Simulation summary

| compound | system | theory | out-of-plane kinetic energy of the copper atom at 137.19 fs [eV] | out-of-plane kinetic energy of the copper atom at 181.85 fs [eV] |
|---|---|---|---|---|
| clean Cu(100) surface after addition of 3.9 Cl/nm² | recoil ejection of Cu from the surface, Cu launched straight out along the surface normal, E_recoil = 5.417 eV, 8×Cu-Cu + 1×Cu-Cl bonds, 1.69 Å under the highest atom, A = 1.01 nm², T = 0 K, one run | r2SCAN molecular dynamics | 0.59 | 0.33 |